Computed values

## AgNi (space group P4/mmm), uniaxial strain ε = +2.4% along [001]
DFT (r2SCAN) results
density of states within about 0.2 eV of the Fermi level: 0.991 states/eV per atom
mean Fermi velocity: 3.604 10⁵ m/s
spin polarisation near the Fermi level: -66.35 %
largest spin moment on one atom: 0.427 μB